At the GGA-PBE level, a (100) film of IrO2 (about 11 Å thick) shows a vacuum work function of 6.03 eV.